{"formula": "Pt5SnSi", "sg": "P4/mmm", "xc": "DFT (PBEsol)", "mean atomic volume [Å3/atom]": 15.7}
{"formula": "Sc3AlN", "sg": "P63/mmc", "xc": "HSE06 hybrid DFT", "mean atomic volume [Å3/atom]": 17.7}